DFT results

Formula, Case, Theory, Sc–sulfuryl O bond length [Å], d(Sc–OH) [Å], Shortest Sc–O(aqua) bond length [Å], Longest Sc–OH2 bond length [Å]
neutral complex [Sc(SO4)(OH)(H2O)5] in water, "pentagonal bipyramidal, singlet, ligand bound by 1 sulfuryl O; ligand, in any protonation state: sulfate", B3LYP-D4/C-PCM with no outer waters, 2.152, 1.941, 2.228, 2.304